crystal	case	functional	remark	dopant segregation energy with respect to the film centre (negative if favourable) [eV per N]
free-standing HfO2 slab (parent phase: polar orthorhombic Pca21, orientation: (001), cation layers: 6)	polar axis c, 1×2 cell, with 2 × (OH⁻ added on the positive face and H⁺ added on the negative face), doped with 1 N for O and 1 F for O per 52 Å² cell, dopants in the outermost cation layer at the polarization's positive face	LDA on r2SCAN+rVV10 geometries	the same calculation in r2SCAN+rVV10 missed its lab check; includes a lasting rearrangement of the host	-1.495